Simulation summary

With ωB97M-V//ωB97X-D3(BJ), we obtain for the gas-phase reaction Mo(PF3)5⁻ → Mo(PF3)4 + PF3⁻ (remark: not checked against measurements) a dissociation energy at 0 K of 4.62 eV.

With HSE06 on r2SCAN+rVV10 geometries, we obtain for the polar Pca2₁ phase of ZrO2 with 6.25 cat.% Ti (biaxially strained (+1%) (001) film, single Zr30Ti2O64 SQS, coherent polarization reversal through the tetragonal structure) (remark: the tetragonal structure is distorted) a theoretical band gap Eg (at the transition state) of 5.03 eV.

Calculations on the Mn_Ta defect in alpha-Ta with RPBE (remark: the same calculation in PBEsol missed its lab check) yield a triply degenerate eigenvalue of the elastic dipole tensor (> 0 for dilatation of the crystal) of -8.8 eV.

With unimolecular rate theory on ωB97M-V//PBE0-D3(BJ), we obtain for gaseous SiF2 (10 Pa diluted in 100 Pa N2) (remark: this method missed its lab check on main-group rates) an upper-limit log10 k_tot (k_tot in s⁻¹), single-step unimolecular dissociation, all channels, 100 °C of -80.0, an upper-limit log10 k_tot (k_tot in s⁻¹), single-step unimolecular dissociation, all channels, 200 °C of -61.0, an upper-limit log10 k_tot (k_tot in s⁻¹), single-step unimolecular dissociation, all channels, 300 °C of -48.6 and an upper-limit log10 k_tot (k_tot in s⁻¹), single-step unimolecular dissociation, all channels, 400 °C of -40.0.

With rev-vdW-DF2, we obtain for the reaction Ti(CH3NCH2)(N(CH3)2)* → Ti(N(CH3)2)* + CH3NCH2* on Al-terminated γ-TiAl(110) (remark: this method puts whole depositions too far uphill) a reaction energy E_rxn, non-interacting separate adsorbates of 1.08 eV.

Calculations on the gas-phase reaction Ca(nacnac)2 → Ca(nacnac) + nacnac (nacnac: N,N'-dimethyl-2,4-pentanediiminato) with ωB97M(2)//PBE0-D3(BJ) (remark: not checked against measurements) yield a bond dissociation enthalpy, ΔH_298 of 418.8 kJ mol⁻¹.

With CCSD(T)//ωB97X-D3(BJ), we obtain for the gas-phase dissociative ionization e⁻ + SiH(OMe)3 → Si(OMe)3 + H⁺ + 2 e⁻ (remark: not checked against measurements) a minimum energy thermochemically required for the reaction at 0 K of 17.75 eV.

Calculations on the reaction C4H9S* → C4H8 + SH* at a full inhibitor layer of butanethiol (bound by BuSH → C4H9S* + H*; 0.7 per nm²) on dried non-crystalline SiO2 featuring exposed, strained Si sites and free OH groups at an areal density of 1.4 nm⁻² (in-plane cell area 1.45 nm²) with transition-state theory on r2SCAN+rVV10 (remark: this method missed its lab check on layers' densities and losses; one patch of a glass that a learned potential made; the slab has a lower form) yield a base-10 logarithm of the per-site net rate in s⁻¹ at 150 °C, assuming no competing reactions of -13.6, a base-10 logarithm of the per-site net rate in s⁻¹ at 250 °C, assuming no competing reactions of -8.2, a base-10 logarithm of the per-site net rate in s⁻¹ at 350 °C, assuming no competing reactions of -4.6 and a base-10 logarithm of the per-site net rate in s⁻¹ at 450 °C, assuming no competing reactions of -1.9.

Calculations on an ordered monolayer of the phosphonic acid C10H6F17O3P (R-PO(OH)2 → RPO3* + H2, R = 1H,1H,2H,2H-perfluorodecyl) on bare Mo(110) (2.86 molecules per nm², 1 per cell) with BEEF-vdW on rev-vdW-DF2 geometries (remark: this kind of calculation missed its lab check; such changes were mostly too negative) yield a ΔWF upon coating of -0.68 eV.

Calculations on the reaction O-H* + Ru(EtCp)2 → O-Ru(EtCp)* + EtCpH (Ru(EtCp)2 = bis(ethylcyclopentadienyl)ruthenium) at a full inhibitor layer of (dimethylamino)trimethylsilane (bound by SiMe3(NMe2) + H* → SiC3H9* + C2H7N; 2.7 per nm²), less one molecule per cell, on a-Al2O3 slab with 7.2 surface OH per nm² (in-plane cell area 1.11 nm²) with HSE06-D3(BJ)//r2SCAN+rVV10 (remark: not checked against measurements; an unconfirmed saddle; one patch of a glass that a learned potential made; the slab has a lower form) yield a transition-state energy relative to the separated reactants of 2.05 eV, an activation barrier from the adsorbed state of 3.10 eV and a transition-state energy difference between the inhibited and uninhibited surfaces (inhibited − uninhibited, each at its best site) of 1.10 eV.

Calculations on a C atom (bonded to 3 H and Al; one of 2 alike) of intact adsorbed AlMe2Cl on AlN(0001) with three NH2 and one NH3 per four outermost Al atoms, one on each (at a coverage of 1.00/nm²) with HSE06 ΔSCF on r2SCAN+rVV10 geometries (remark: not checked against measurements; the slab has an unscreened polarization field) yield a C 1s photoelectron binding-energy shift ΔEb, taking C bonded to 3 H and Al in gaseous AlCl(CH3)2 as zero of -2.85 eV.

With r2SCAN+rVV10//rev-vdW-DF2, we obtain for the reaction Co(cyclo[CCHCHCHCH])(CO)2* → Co(CO)2* + cyclo[CCHCHCHCH]* on Co(0001) (remark: this method puts whole depositions too far uphill; its magnetic state may differ from rev-vdW-DF2's) a reaction energy E_rxn, non-interacting separate adsorbates of 0.76 eV.

With RPBE//r2SCAN+rVV10, we obtain for the reaction Br(g) → Br(surface) on initially bare Cu(110), after adsorbing 1.4 Br per nm² (0.72 nm² cell) (remark: r2SCAN+rVV10 missed its lab check) an average reaction energy from zero to this coverage of -2.74 eV.

With transition-state theory with Eckart tunneling on ωB97M-V//ωB97X-D3(BJ), we obtain for the gas-phase silylation Ir(EtCp)(cod) + SiH4 → Ir(SiH3)(cod) + EtCpH (EtCpH: 1-ethylcyclopentadiene, cod: 1,5-cyclooctadiene) (remark: not checked against measurements) a decadic logarithm of the fraction of reactive collisions in the infinite-pressure limit at 100 °C of -26.4, a decadic logarithm of the fraction of reactive collisions in the infinite-pressure limit at 200 °C of -20.1, a decadic logarithm of the fraction of reactive collisions in the infinite-pressure limit at 300 °C of -16.3 and a decadic logarithm of the fraction of reactive collisions in the infinite-pressure limit at 400 °C of -14.3.

With DFT-PBEsol, we obtain for boron-doped wurtzite Al0.67Sc0.33N (2.08% of cation sites) (stress-free, single Al31Sc16BN48 special quasirandom structure, collective polarization reversal through the hexagonal-BN-like intermediate) a half the switched polarization along c of 107.5 μC/cm2.

Calculations on Si-O scission by HF2⁻(aq) in Si(CH3)3-OSi(OH)3 (silylated oxide/low-k cluster model) (1 M etchant, 3 more waters treated explicitly, associative channel) with PBE0-D3(BJ)/SMD//B3LYP-D4 (remark: this method missed its lab check) yield a ΔG of the reactant complex vs. separated reactants (25 °C) of 6.1 kJ mol⁻¹, a Gibbs free energy change for forming the intermediate adduct from the separated reactants at 25 °C of 89.6 kJ mol⁻¹ and a ΔG(separated reactants → product complex) at 25 °C of 15.1 kJ mol⁻¹.